Relaxed structures from a DFT study of Hf on Al's site next to Zr on Al's site in AlN (P63mc)

They can include metastable forms and reference structures, such as a clean host or a free molecule. Learned potentials proposed many of the starting structures, and made any amorphous part.

A periodic cell (Al148HfN150Zr, charge +1, net moment 1 μB), relaxed in DD-r2SCAN (23.6% exact exchange):
300
Lattice="15.468 0 0 -7.734 13.3956 0 0 0 14.8518" pbc="T T T"
Al -0.029 1.795 0.001
Al 12.392 1.793 0.002
Al -1.554 4.47 -0.001
Al 1.525 4.485 0.002
Al 7.754 4.516 0.001
Al 10.832 4.472 -0.001
Al -3.097 7.139 -0.001
Al 0.005 7.123 0.002
Al 9.279 7.143 0.003
Al 3.085 7.155 0
Al 1.562 9.809 -0.001
Al 0.064 12.471 0.006
Al 3.115 12.499 0
Al 6.17 12.505 0.001
N -0.001 1.788 1.893
N 3.1 1.781 1.886
N 9.282 1.783 1.889
N 12.377 1.79 1.893
N -1.55 4.467 1.89
N 1.545 4.464 1.893
N 4.64 4.467 1.893
N 7.734 4.47 1.893
N 10.825 4.465 1.89
N -3.095 7.147 1.89
N -0.001 7.14 1.893
N 3.09 7.144 1.892
N 6.186 7.144 1.891
N 9.281 7.144 1.893
N -4.645 9.821 1.891
N -1.543 9.825 1.888
N 1.548 9.819 1.893
N 4.64 9.824 1.89
N 7.733 9.824 1.891
N -6.19 12.502 1.893
N 0.011 12.497 1.907
N 3.098 12.505 1.894
N 6.184 12.506 1.892
N 6.198 1.801 2.016
N -3.099 12.484 2.037
Al 1.54 0.892 2.485
Al 7.77 0.874 2.537
Al 10.838 0.892 2.482
Al 13.92 0.894 2.48
Al -0.005 3.575 2.478
Al 3.091 3.578 2.484
Al 6.19 3.619 2.527
Al 9.283 3.575 2.482
Al 12.374 3.575 2.477
Al -1.549 6.25 2.477
Al 1.546 6.251 2.48
Al 4.637 6.26 2.479
Al 7.734 6.26 2.482
Al 10.827 6.252 2.477
Al -3.096 8.929 2.481
Al 0.007 8.921 2.482
Al 3.097 8.928 2.477
Al 6.185 8.931 2.475
Al 9.273 8.926 2.481
Al -4.681 11.584 2.531
Al -1.51 11.587 2.544
Al 1.565 11.599 2.487
Al 4.643 11.608 2.478
Al 7.724 11.608 2.479
Al 4.625 0.902 2.561
N 1.549 0.893 4.374
N 4.634 0.899 4.422
N 7.743 0.887 4.407
N 10.828 0.894 4.37
N 13.921 0.893 4.367
N -0.002 3.573 4.365
N 3.095 3.57 4.374
N 6.188 3.584 4.4
N 9.278 3.571 4.371
N 12.373 3.573 4.365
N -1.548 6.252 4.365
N 1.547 6.251 4.367
N 4.639 6.252 4.368
N 7.734 6.252 4.37
N 10.827 6.252 4.365
N -3.094 8.933 4.371
N 0 8.929 4.37
N 3.095 8.929 4.366
N 6.187 8.93 4.365
N 9.28 8.93 4.369
N -4.653 11.602 4.403
N -1.534 11.603 4.412
N 1.551 11.608 4.376
N 4.641 11.608 4.366
N 7.732 11.61 4.368
Al -0.004 1.789 4.951
Al 3.084 1.792 4.982
Al 6.192 1.793 4.978
Al 9.292 1.79 4.971
Al 12.377 1.789 4.951
Al -1.549 4.466 4.951
Al 1.542 4.467 4.951
Al 4.635 4.473 4.968
Al 7.74 4.473 4.969
Al 10.829 4.467 4.951
Al -3.094 7.142 4.951
Al -0.001 7.14 4.951
Al 3.092 7.145 4.952
Al 6.186 7.146 4.953
Al 9.281 7.144 4.953
Al -4.645 9.814 4.97
Al -1.544 9.811 4.973
Al 1.55 9.818 4.954
Al 4.641 9.823 4.951
Al 7.731 9.823 4.953
Al -6.198 12.503 4.969
Al -3.097 12.495 4.975
Al 0.014 12.496 4.988
Al 3.1 12.502 4.954
Al 6.185 12.503 4.952
N -0.004 1.788 6.837
N 12.375 1.788 6.839
N -1.549 4.466 6.839
N 1.543 4.466 6.837
N 10.829 4.467 6.839
N -3.095 7.142 6.839
N -0.001 7.142 6.839
N 3.093 7.144 6.84
N 6.187 7.145 6.841
N 9.281 7.144 6.841
N 1.549 9.82 6.84
N 4.641 9.823 6.84
N 7.732 9.823 6.841
N 3.097 12.503 6.84
N 6.186 12.503 6.84
N 3.092 1.787 6.867
N 6.188 1.787 6.867
N 9.285 1.789 6.855
N 4.639 4.468 6.853
N 7.735 4.467 6.854
N -4.642 9.82 6.855
N -1.547 9.818 6.857
N -6.191 12.502 6.853
N -3.094 12.501 6.865
N 0.004 12.501 6.87
Al 1.535 0.893 7.425
Al 4.641 0.892 7.445
Al 7.74 0.897 7.437
Al 10.835 0.891 7.425
Al 13.92 0.893 7.422
Al -0.004 3.574 7.422
Al 3.088 3.582 7.426
Al 6.187 3.577 7.436
Al 9.286 3.578 7.428
Al 12.375 3.573 7.424
Al -1.548 6.25 7.424
Al 1.546 6.252 7.423
Al 4.64 6.257 7.427
Al 7.733 6.257 7.428
Al 10.827 6.251 7.425
Al -3.096 8.922 7.429
Al 0.006 8.924 7.425
Al 3.096 8.929 7.425
Al 6.186 8.931 7.426
Al 9.275 8.928 7.428
Al -4.645 11.607 7.436
Al -1.547 11.603 7.437
Al 1.559 11.602 7.426
Al 4.643 11.608 7.425
Al 7.727 11.607 7.427
N 1.532 0.893 9.306
N 7.74 0.898 9.331
N 10.836 0.89 9.311
N 13.919 0.892 9.311
N -0.004 3.574 9.312
N 3.087 3.584 9.307
N 6.186 3.575 9.332
N 9.285 3.579 9.314
N 12.373 3.573 9.314
N -1.548 6.251 9.314
N 1.547 6.253 9.311
N 4.64 6.257 9.315
N 7.732 6.256 9.315
N 10.827 6.252 9.315
N -3.097 8.923 9.313
N 0.008 8.924 9.311
N 3.096 8.929 9.314
N 6.186 8.93 9.316
N 9.275 8.929 9.315
N -4.643 11.609 9.332
N -1.548 11.602 9.332
N 1.56 11.602 9.309
N 4.642 11.607 9.313
N 7.728 11.606 9.314
N 4.641 0.891 9.355
Al -0.01 1.79 9.896
Al 3.066 1.801 9.867
Al 6.199 1.793 9.907
Al 9.301 1.795 9.884
Al 12.378 1.788 9.896
Al -1.549 4.466 9.898
Al 1.538 4.471 9.896
Al 4.63 4.474 9.891
Al 7.742 4.474 9.892
Al 10.831 4.469 9.9
Al -3.095 7.139 9.9
Al 0 7.139 9.896
Al 3.091 7.146 9.897
Al 6.186 7.147 9.9
Al 9.28 7.144 9.897
Al -4.645 9.811 9.891
Al -1.544 9.801 9.883
Al 1.552 9.818 9.898
Al 4.641 9.823 9.899
Al 7.73 9.823 9.899
Al -6.202 12.506 9.889
Al -3.095 12.488 9.909
Al 0.018 12.493 9.871
Al 3.101 12.501 9.897
Al 6.184 12.504 9.897
N 3.045 1.813 11.741
N -0.014 1.794 11.785
N 6.204 1.791 11.833
N 9.312 1.799 11.768
N 12.38 1.792 11.785
N -1.551 4.468 11.789
N 1.534 4.472 11.785
N 4.625 4.474 11.78
N 7.745 4.476 11.781
N 10.83 4.469 11.792
N -3.096 7.14 11.792
N -0.001 7.135 11.784
N 3.089 7.146 11.787
N 6.185 7.145 11.791
N 9.281 7.143 11.786
N -4.645 9.806 11.779
N -1.541 9.788 11.766
N 1.549 9.818 11.789
N 4.64 9.823 11.789
N 7.732 9.824 11.791
N -6.207 12.512 11.776
N -3.089 12.483 11.84
N 0.028 12.489 11.751
N 3.1 12.504 11.788
N 6.182 12.506 11.787
Al 4.584 0.925 12.253
Al 7.796 0.87 12.301
Al 6.186 3.622 12.337
Al -4.691 11.584 12.337
Al -1.491 11.565 12.297
Al 1.523 0.9 12.361
Al 10.847 0.893 12.368
Al 13.917 0.894 12.372
Al -0.009 3.577 12.371
Al 3.076 3.587 12.362
Al 9.287 3.578 12.367
Al 12.375 3.574 12.372
Al -1.548 6.25 12.372
Al 1.544 6.253 12.372
Al 4.634 6.263 12.372
Al 7.735 6.261 12.371
Al 10.826 6.252 12.373
Al -3.095 8.923 12.366
Al 0.011 8.912 12.367
Al 3.097 8.929 12.374
Al 6.184 8.931 12.375
Al 9.272 8.923 12.371
Al 1.567 11.598 12.375
Al 4.643 11.608 12.374
Al 7.719 11.609 12.372
N 4.448 1.014 14.107
N 7.914 0.828 14.184
N 6.181 3.714 14.225
N -4.791 11.537 14.216
N -1.378 11.477 14.177
N 1.498 0.894 14.261
N 10.873 0.889 14.262
N 13.916 0.893 14.264
N -0.01 3.578 14.267
N 3.068 3.612 14.261
N 9.279 3.576 14.267
N 12.372 3.575 14.266
N -1.551 6.253 14.266
N 1.546 6.253 14.264
N 4.628 6.281 14.264
N 7.738 6.275 14.263
N 10.825 6.253 14.267
N -3.098 8.934 14.267
N 0.03 8.889 14.261
N 3.1 8.929 14.264
N 6.182 8.932 14.265
N 9.258 8.91 14.262
N 1.591 11.587 14.268
N 4.643 11.604 14.264
N 7.694 11.605 14.264
Hf 6.216 1.732 14.818
Al 2.983 1.849 14.845
Al 9.368 1.794 14.849
Al 4.609 4.518 14.85
Al 6.183 7.154 14.849
Al -1.504 9.74 14.848
Al 4.641 9.823 14.85
Al 7.722 9.821 14.849
Al -6.254 12.501 14.849
Zr -3.021 12.485 14.821
Al -4.681 9.78 14.85

A periodic cell (Al148HfN150Zr, net moment 2 μB), relaxed in DD-r2SCAN (23.6% exact exchange):
300
Lattice="15.468 0 0 -7.734 13.3956 0 0 0 14.8518" pbc="T T T"
Al 6.187 1.787 0
Al 9.279 1.786 0.001
Al 6.186 7.147 0.001
Al 9.275 7.158 0.003
Al 4.641 9.823 0.001
Al 7.734 9.825 0
Al 0 12.503 0
Al 6.195 12.492 0.003
N 12.379 1.6 1.844
N 10.668 4.564 1.844
N 0.012 1.756 1.86
N 3.101 1.785 1.888
N 6.188 1.787 1.892
N 9.288 1.791 1.898
N 1.616 4.475 1.858
N 4.651 4.471 1.881
N 7.695 4.475 1.883
N -1.328 4.593 1.855
N 6.184 7.15 1.891
N -3.115 7.171 1.86
N 0.042 7.201 1.858
N 3.102 7.15 1.887
N 9.262 7.175 1.895
N -4.646 9.833 1.885
N -1.545 9.831 1.888
N 1.556 9.831 1.881
N 4.643 9.82 1.891
N 7.732 9.823 1.89
N -6.183 12.494 1.885
N -3.093 12.504 1.889
N 0.001 12.504 1.892
N 3.081 12.466 1.883
N 6.203 12.473 1.895
Al 0.115 3.535 2.433
Hf 12.382 3.577 2.396
Al -1.522 6.371 2.433
Al 10.8 0.829 2.49
Al 1.563 0.878 2.471
Al 4.644 0.891 2.476
Al 7.73 0.892 2.48
Al 13.954 0.85 2.494
Al 3.125 3.572 2.475
Al 6.174 3.573 2.478
Al 9.21 3.581 2.49
Al 1.553 6.256 2.46
Al 4.642 6.253 2.472
Al 7.726 6.259 2.476
Al 10.806 6.302 2.494
Al 3.095 8.932 2.472
Al 6.187 8.931 2.475
Al 9.275 8.947 2.479
Al -3.099 8.953 2.471
Al 0.015 8.959 2.475
Al -4.637 11.612 2.475
Al -1.548 11.615 2.476
Al 1.54 11.599 2.478
Al 4.642 11.601 2.476
Al 7.744 11.598 2.479
N 0.229 3.46 4.302
N -1.531 6.507 4.302
N 10.778 0.818 4.373
N 1.574 0.852 4.361
N 4.644 0.888 4.365
N 7.723 0.888 4.369
N 13.918 0.886 4.388
N 3.145 3.567 4.365
N 6.173 3.569 4.368
N 9.19 3.568 4.373
N 1.547 6.252 4.361
N 4.642 6.253 4.367
N 7.726 6.255 4.372
N 10.819 6.254 4.388
N 3.095 8.932 4.367
N 6.187 8.931 4.367
N 9.276 8.936 4.372
N -3.116 8.975 4.361
N 0.021 8.979 4.365
N -4.639 11.611 4.365
N -1.55 11.617 4.365
N 1.536 11.6 4.368
N 4.639 11.602 4.372
N 7.736 11.604 4.372
N 12.05 3.386 4.457
Zr -1.594 4.439 4.62
Al 3.101 1.781 4.947
Al 3.097 7.147 4.947
Al -1.548 9.834 4.947
Al 0.042 1.737 4.957
Al 12.307 1.677 5.009
Al 6.183 1.785 4.952
Al 9.268 1.779 4.957
Al 1.62 4.463 4.959
Al 4.653 4.469 4.96
Al 7.689 4.472 4.967
Al 10.698 4.463 5.009
Al 6.182 7.15 4.953
Al -3.116 7.207 4.957
Al 0.034 7.211 4.959
Al 9.267 7.155 4.963
Al -4.652 9.84 4.957
Al 1.556 9.834 4.96
Al 4.642 9.818 4.953
Al 7.729 9.822 4.957
Al -6.18 12.485 4.957
Al -3.095 12.503 4.95
Al -0.004 12.501 4.952
Al 3.076 12.462 4.967
Al 6.188 12.486 4.963
N -0.001 1.775 6.846
N 3.092 1.784 6.84
N 6.183 1.786 6.845
N 1.549 4.465 6.846
N 4.637 4.467 6.849
N 0 7.148 6.846
N 3.091 7.144 6.839
N 6.182 7.146 6.844
N -3.104 7.15 6.846
N -4.646 9.826 6.847
N -1.55 9.824 6.84
N 1.546 9.821 6.849
N 4.638 9.82 6.844
N 7.73 9.822 6.846
N -6.189 12.498 6.847
N -3.097 12.502 6.842
N -0.003 12.5 6.845
N 12.36 1.746 6.885
N 9.275 1.784 6.854
N -1.573 4.451 6.872
N 7.716 4.468 6.857
N 10.785 4.474 6.885
N 9.271 7.149 6.852
N 3.086 12.487 6.857
N 6.185 12.493 6.852
Al 1.548 0.889 7.429
Al 4.637 0.891 7.425
Al 7.726 0.89 7.429
Al 13.921 0.883 7.443
Al -0.016 3.573 7.417
Al 3.092 3.569 7.43
Al 6.177 3.57 7.436
Al 12.353 3.561 7.417
Al -1.555 6.239 7.417
Al 1.545 6.251 7.426
Al 4.637 6.253 7.428
Al 7.725 6.254 7.435
Al 10.818 6.257 7.443
Al -3.097 8.935 7.429
Al -0.004 8.932 7.43
Al 3.092 8.928 7.428
Al 6.184 8.929 7.43
Al 9.276 8.934 7.432
Al -4.641 11.61 7.431
Al -1.551 11.609 7.425
Al 1.538 11.603 7.436
Al 4.637 11.602 7.435
Al 7.734 11.605 7.432
Al 10.81 0.876 7.455
Al 9.256 3.567 7.455
N 1.548 0.89 9.317
N 4.639 0.892 9.315
N 7.728 0.89 9.319
N 10.818 0.886 9.342
N 13.919 0.89 9.334
N -0.002 3.57 9.319
N 3.093 3.57 9.318
N 6.182 3.57 9.324
N 9.27 3.569 9.342
N 12.36 3.565 9.326
N -1.55 6.252 9.319
N 1.546 6.252 9.315
N 4.638 6.252 9.318
N 7.729 6.252 9.323
N 10.823 6.252 9.334
N -3.096 8.934 9.317
N -0.003 8.933 9.318
N 3.093 8.93 9.318
N 6.185 8.93 9.32
N 9.278 8.932 9.32
N -4.641 11.61 9.319
N -1.55 11.61 9.315
N 1.541 11.607 9.324
N 4.638 11.606 9.323
N 7.733 11.607 9.32
Al 0.002 1.785 9.898
Al 3.094 1.784 9.899
Al 6.183 1.784 9.903
Al 9.27 1.781 9.911
Al 12.369 1.787 9.912
Al -1.557 4.46 9.891
Al 1.545 4.465 9.893
Al 4.637 4.467 9.9
Al 7.724 4.468 9.908
Al 10.825 4.461 9.912
Al -3.094 7.148 9.898
Al -0.002 7.144 9.893
Al 3.092 7.144 9.9
Al 6.183 7.146 9.905
Al 9.274 7.147 9.903
Al -4.643 9.825 9.901
Al -1.549 9.826 9.899
Al 1.545 9.821 9.9
Al 4.639 9.821 9.905
Al 7.731 9.823 9.904
Al -6.188 12.501 9.901
Al -3.095 12.503 9.901
Al -0.005 12.502 9.903
Al 3.09 12.494 9.908
Al 6.186 12.497 9.903
N 0.005 1.783 11.787
N 3.097 1.785 11.786
N 6.186 1.785 11.793
N 9.274 1.783 11.796
N 12.373 1.793 11.818
N -1.551 4.464 11.804
N 1.552 4.467 11.782
N 4.641 4.468 11.788
N 7.729 4.47 11.795
N 10.832 4.462 11.818
N 0.004 7.149 11.782
N 3.096 7.147 11.788
N 6.186 7.146 11.794
N 9.274 7.149 11.79
N -3.094 7.152 11.786
N -4.643 9.826 11.789
N -1.547 9.828 11.786
N 1.549 9.824 11.788
N 4.641 9.823 11.794
N 7.732 9.823 11.792
N -6.187 12.5 11.789
N -3.094 12.504 11.791
N -0.002 12.504 11.793
N 3.094 12.497 11.795
N 6.187 12.496 11.79
Al 1.553 0.89 12.369
Al 4.641 0.893 12.376
Al 7.73 0.891 12.381
Al 10.819 0.887 12.37
Al 13.929 0.885 12.362
Al 0.011 3.569 12.359
Al 3.098 3.571 12.365
Al 6.184 3.572 12.374
Al 9.27 3.569 12.37
Al 12.379 3.576 12.41
Al -1.545 6.263 12.359
Al 1.55 6.254 12.364
Al 4.64 6.253 12.374
Al 7.731 6.255 12.378
Al 10.824 6.264 12.362
Al -3.094 8.939 12.369
Al 0 8.936 12.365
Al 3.094 8.931 12.374
Al 6.187 8.931 12.378
Al 9.279 8.934 12.375
Al -4.64 11.611 12.373
Al -1.548 11.612 12.376
Al 1.544 11.608 12.374
Al 4.641 11.607 12.378
Al 7.735 11.608 12.375
N 13.936 0.877 14.245
N 0.028 3.564 14.246
N -1.54 6.281 14.246
N 10.821 6.274 14.245
N 1.559 0.887 14.257
N 4.644 0.892 14.266
N 7.733 0.894 14.272
N 10.815 0.883 14.256
N 3.108 3.567 14.251
N 6.185 3.57 14.261
N 9.265 3.568 14.256
N 1.554 6.256 14.251
N 4.643 6.253 14.264
N 7.734 6.255 14.269
N -3.093 8.945 14.257
N 0.003 8.947 14.251
N 3.095 8.933 14.264
N 6.188 8.932 14.268
N 9.28 8.937 14.264
N -4.637 11.612 14.262
N -1.546 11.614 14.266
N 1.543 11.61 14.261
N 4.643 11.609 14.269
N 7.739 11.607 14.264
N 12.389 3.581 14.374
Al 12.38 1.725 14.816
Al 0.011 1.773 14.827
Al 3.099 1.786 14.846
Al -1.47 4.51 14.824
Al 1.576 4.47 14.831
Al 4.645 4.467 14.846
Al 7.721 4.469 14.849
Al 10.777 4.501 14.816
Al 3.098 7.148 14.849
Al -3.1 7.161 14.827
Al 0.018 7.168 14.831
Al -4.642 9.83 14.847
Al -1.544 9.83 14.846
Al 1.549 9.828 14.846
Al -6.183 12.5 14.847
Al -3.093 12.504 14.849
Al 3.089 12.491 14.849

A periodic cell (Al148HfN150Zr, charge -1, net moment 1 μB), relaxed in DD-r2SCAN (23.6% exact exchange):
300
Lattice="15.468 0 0 -7.734 13.3956 0 0 0 14.8518" pbc="T T T"
Al -0.008 1.783 0.007
Al 3.084 1.787 0.002
Al 9.24 1.817 0.026
Al 12.385 1.844 0.019
Al -1.545 4.475 0.005
Al 1.542 4.458 0.002
Al 4.633 4.462 0.001
Al 7.72 4.476 0.005
Al 10.821 4.471 0.001
Al -0.016 7.119 0.003
Al 6.189 7.128 0.005
Al 9.279 7.144 0
Al 4.646 9.774 0.026
Al 7.735 9.816 0.001
Al -6.179 12.501 0.005
Al -3.124 12.503 0.003
Al 6.242 12.484 0.019
N 1.546 9.525 1.821
N -0.26 12.652 1.821
N 0.003 1.789 1.896
N 3.084 1.791 1.892
N 6.152 1.838 1.887
N 9.276 1.808 1.92
N 12.419 1.869 1.899
N -1.54 4.476 1.895
N 1.545 4.456 1.892
N 4.635 4.463 1.891
N 7.728 4.476 1.899
N 10.826 4.479 1.898
N -3.096 7.146 1.892
N -0.026 7.092 1.892
N 3.12 7.09 1.887
N 6.192 7.135 1.899
N 9.28 7.145 1.893
N -4.641 9.822 1.892
N -1.543 9.827 1.886
N 4.656 9.81 1.92
N 7.744 9.817 1.898
N -6.176 12.505 1.895
N -3.152 12.508 1.892
N 6.281 12.501 1.899
Zr 1.569 11.623 2.028
N 3.432 12.699 1.983
Al 1.544 0.893 2.476
Al 4.632 0.898 2.47
Al 7.69 0.949 2.484
Al 13.918 0.892 2.478
Al 10.887 0.986 2.525
Al -0.002 3.572 2.476
Al 3.091 3.572 2.475
Al 6.177 3.593 2.483
Al 9.277 3.591 2.489
Al 12.387 3.613 2.492
Al -1.558 6.242 2.485
Al 1.546 6.244 2.47
Al 4.652 6.234 2.483
Al 7.738 6.255 2.482
Al 10.826 6.26 2.478
Al -3.091 8.933 2.47
Al -0.023 8.871 2.483
Al 3.12 8.866 2.484
Al 6.201 8.92 2.489
Al 9.286 8.926 2.478
Al -4.654 11.606 2.485
Al -1.611 11.621 2.483
Al 4.75 11.616 2.525
Al 7.774 11.601 2.492
N 1.547 0.893 4.37
N 4.638 0.897 4.365
N 7.729 0.911 4.375
N 10.837 0.94 4.409
N 13.923 0.895 4.378
N -0.001 3.574 4.37
N 3.093 3.573 4.367
N 6.185 3.58 4.374
N 9.28 3.588 4.38
N 12.379 3.59 4.384
N 1.548 6.249 4.365
N 4.645 6.247 4.374
N -1.549 6.253 4.376
N 7.738 6.254 4.373
N 10.828 6.258 4.37
N -3.093 8.932 4.363
N -0.004 8.922 4.372
N 3.105 8.919 4.375
N 6.2 8.923 4.38
N 9.286 8.929 4.37
N -4.641 11.608 4.376
N -1.557 11.611 4.372
N 1.566 11.622 4.401
N 4.685 11.596 4.409
N 7.751 11.606 4.384
Al 3.093 1.787 4.948
Al 1.547 4.465 4.948
Al -1.543 9.827 4.946
Al 1.552 9.848 4.924
Al 0.023 12.496 4.924
Al 3.101 12.508 4.906
Al 0.001 1.788 4.951
Al 6.183 1.79 4.953
Al 9.279 1.796 4.962
Al 12.384 1.802 4.973
Al -1.542 4.472 4.96
Al 4.638 4.465 4.956
Al 7.732 4.471 4.956
Al 10.828 4.474 4.959
Al -3.093 7.149 4.952
Al 0.003 7.144 4.952
Al 3.094 7.14 4.953
Al 6.19 7.141 4.956
Al 9.283 7.147 4.955
Al -4.637 9.823 4.952
Al 4.647 9.818 4.962
Al 7.741 9.821 4.959
Al -6.18 12.505 4.96
Al -3.093 12.506 4.952
Al 6.205 12.505 4.973
N 0.003 1.789 6.842
N 3.091 1.788 6.84
N 6.18 1.791 6.842
N -1.544 4.468 6.849
N 1.546 4.463 6.84
N 4.637 4.464 6.844
N 7.731 4.469 6.845
N 10.828 4.472 6.847
N -3.095 7.146 6.842
N 0 7.14 6.841
N 3.094 7.137 6.842
N 6.188 7.142 6.845
N 9.281 7.146 6.846
N -4.64 9.823 6.842
N -1.549 9.823 6.837
N 1.549 9.819 6.837
N 7.739 9.822 6.847
N -6.184 12.505 6.849
N -3.098 12.506 6.841
N -0.004 12.508 6.837
N 3.109 12.513 6.837
N 9.28 1.793 6.856
N 12.382 1.795 6.863
N 4.645 9.821 6.856
N 6.198 12.506 6.863
Al 1.547 0.895 7.427
Al 4.637 0.895 7.421
Al 7.729 0.893 7.414
Al 10.83 0.888 7.426
Al 13.927 0.897 7.432
Al 0.001 3.572 7.427
Al 3.091 3.572 7.425
Al 6.185 3.574 7.425
Al 9.28 3.578 7.426
Al 12.374 3.58 7.431
Al 1.546 6.249 7.421
Al -1.547 6.254 7.424
Al 4.64 6.25 7.425
Al 7.734 6.253 7.429
Al 10.828 6.255 7.43
Al -3.092 8.932 7.423
Al 0.003 8.932 7.411
Al 3.09 8.928 7.414
Al 6.191 8.928 7.426
Al 9.283 8.93 7.43
Al -4.639 11.609 7.424
Al -1.545 11.612 7.411
Al 1.557 11.617 7.395
Al 4.637 11.616 7.426
Al 7.74 11.607 7.431
N 1.543 0.894 9.317
N 4.632 0.895 9.308
N 7.724 0.899 9.303
N 10.825 0.886 9.334
N 13.924 0.896 9.317
N -0.002 3.57 9.317
N 3.09 3.571 9.315
N 6.184 3.576 9.312
N 9.278 3.581 9.311
N 12.37 3.578 9.318
N 1.544 6.245 9.308
N 4.641 6.248 9.312
N -1.552 6.251 9.312
N 7.734 6.252 9.318
N 10.825 6.253 9.32
N -3.098 8.929 9.312
N -0.006 8.926 9.301
N 3.093 8.921 9.303
N 6.193 8.925 9.311
N 9.28 8.929 9.32
N -4.645 11.607 9.312
N -1.555 11.608 9.301
N 1.549 11.612 9.313
N 4.632 11.613 9.334
N 7.736 11.605 9.318
Al -0.002 1.786 9.906
Al 3.089 1.786 9.901
Al 6.178 1.789 9.89
Al 9.27 1.793 9.881
Al 12.377 1.79 9.892
Al -1.548 4.466 9.899
Al 1.543 4.463 9.901
Al 4.637 4.464 9.898
Al 7.731 4.467 9.9
Al 10.823 4.467 9.904
Al -3.095 7.145 9.901
Al -0.002 7.141 9.888
Al 3.091 7.137 9.89
Al 6.186 7.142 9.9
Al 9.279 7.144 9.905
Al -4.641 9.823 9.901
Al -1.55 9.823 9.886
Al 1.544 9.815 9.875
Al 4.641 9.812 9.881
Al 7.733 9.82 9.904
Al -6.188 12.502 9.899
Al -3.099 12.504 9.888
Al -0.009 12.505 9.875
Al 3.084 12.498 9.934
Al 6.191 12.505 9.892
N -0.005 1.784 11.797
N 3.084 1.786 11.79
N 6.168 1.794 11.774
N 9.261 1.805 11.759
N 12.383 1.796 11.775
N -1.547 4.465 11.785
N 1.541 4.459 11.79
N 4.633 4.462 11.786
N 7.726 4.468 11.788
N 10.821 4.466 11.794
N -3.097 7.144 11.79
N -0.005 7.128 11.772
N 3.09 7.125 11.774
N 6.185 7.137 11.788
N 9.278 7.144 11.794
N -4.644 9.822 11.79
N -1.554 9.82 11.772
N 1.54 9.793 11.758
N 4.646 9.799 11.759
N 7.731 9.819 11.794
N -6.189 12.504 11.785
N -3.111 12.508 11.772
N -0.03 12.514 11.758
N 6.2 12.507 11.775
N 3.075 12.493 11.891
Al 7.72 0.907 12.347
Al 10.816 0.953 12.348
Al 3.098 8.913 12.347
Al 4.686 11.571 12.348
Al 1.541 0.891 12.378
Al 4.632 0.893 12.372
Al 13.913 0.89 12.38
Al -0.006 3.57 12.378
Al 3.088 3.57 12.375
Al 6.18 3.574 12.372
Al 9.269 3.578 12.385
Al 12.374 3.58 12.377
Al -1.55 6.248 12.372
Al 1.542 6.246 12.372
Al 4.638 6.245 12.372
Al 7.73 6.25 12.378
Al 10.825 6.252 12.38
Al -3.095 8.93 12.377
Al -0.014 8.911 12.357
Al 6.186 8.919 12.385
Al 9.279 8.929 12.38
Al -4.646 11.61 12.372
Al -1.572 11.609 12.358
Al 1.464 11.563 12.363
Al 7.74 11.607 12.377
N 7.707 0.935 14.221
N 10.809 1.109 14.212
N -0.042 8.866 14.23
N 3.115 8.888 14.221
N 1.291 11.463 14.219
N 4.818 11.487 14.212
N -1.624 11.607 14.23
N 1.539 0.892 14.269
N 4.626 0.897 14.265
N 13.906 0.885 14.275
N -0.006 3.568 14.269
N 3.088 3.57 14.266
N 6.176 3.583 14.261
N 9.257 3.605 14.274
N 12.385 3.611 14.261
N -1.558 6.243 14.259
N 1.542 6.238 14.265
N 4.644 6.238 14.261
N 7.734 6.252 14.267
N 10.824 6.257 14.269
N -3.098 8.929 14.266
N 6.202 8.895 14.274
N 9.283 8.926 14.269
N -4.654 11.606 14.259
N 7.772 11.601 14.261
Al 6.168 1.801 14.849
Al -3.094 7.146 14.849
Al 3.096 7.122 14.849
Al 1.53 9.71 14.813
Al -4.64 9.824 14.849
Al -1.537 9.83 14.837
Al -0.108 12.546 14.813
Hf 3.085 12.499 14.751
